Calculated properties

At the G0W0 from r²SCAN level, cristobalite-like boron phosphate shows a minimum direct G0W0 band gap (r2SCAN starting point) of 11.52 eV and a r2SCAN-based G0W0 direct–fundamental gap difference of 0.26 eV.
According to G0W0 from r²SCAN, Ti₂Li₃KF₁₂ in P312 (start: r²SCAN) has a minimum direct G0W0 band gap (r2SCAN starting point) of 9.89 eV and a r2SCAN-based G0W0 direct–fundamental gap difference of 0.00 eV.
At the G0W0 from r²SCAN level, CsBaSi2NH6F22 in P1 shows a minimum direct G0W0 band gap (r2SCAN starting point) of 10.62 eV and a r2SCAN-based G0W0 direct–fundamental gap difference of 0.01 eV.
At the G0W0 from r²SCAN level, Ti₂Rb₄NH₂OF₁₅ in P1 shows a minimum direct G0W0 band gap (r2SCAN starting point) of 8.05 eV and a r2SCAN-based G0W0 direct–fundamental gap difference of 0.00 eV.
At the G0W0 from r²SCAN level, In₂Ba₃F₁₂ in P4/mbm (start: r²SCAN) shows a minimum direct G0W0 band gap (r2SCAN starting point) of 8.89 eV and a r2SCAN-based G0W0 direct–fundamental gap difference of 0.00 eV.
According to G0W0 from r²SCAN, RbLiN₂O₆ in P-42₁m has a minimum direct G0W0 band gap (r2SCAN starting point) of 8.58 eV and a r2SCAN-based G0W0 direct–fundamental gap difference of 0.00 eV.
At the G0W0 from r²SCAN level, Mg3Al3N5 in P1 (start: r²SCAN) shows a minimum direct G0W0 band gap (r2SCAN starting point) of 4.41 eV and a r2SCAN-based G0W0 direct–fundamental gap difference of 0.03 eV.
According to G0W0 from r²SCAN, ε-thulium(III) sulfide (remark: 4f levels left out) has a minimum direct G0W0 band gap (r2SCAN starting point) of 4.45 eV and a r2SCAN-based G0W0 direct–fundamental gap difference of 0.28 eV.
According to G0W0 from r²SCAN, GaAlO₂H₂F₄ in Imma has a minimum direct G0W0 band gap (r2SCAN starting point) of 9.54 eV and a r2SCAN-based G0W0 direct–fundamental gap difference of 0.00 eV.
At the G0W0 from r²SCAN level, HgAgF₂ in I4/mmm shows a minimum direct G0W0 band gap (r2SCAN starting point) of 2.25 eV and a r2SCAN-based G0W0 direct–fundamental gap difference of 0.81 eV.
According to G0W0 from r²SCAN, Re₂IrRhCu₂S₈ in I-42m (start: r²SCAN) has a minimum direct G0W0 band gap (r2SCAN starting point) of 0.97 eV and a r2SCAN-based G0W0 direct–fundamental gap difference of 0.12 eV.
At the G0W0 from r²SCAN level, indium nitrate in R-3c (start: r²SCAN) shows a minimum direct G0W0 band gap (r2SCAN starting point) of 7.19 eV and a r2SCAN-based G0W0 direct–fundamental gap difference of 0.00 eV.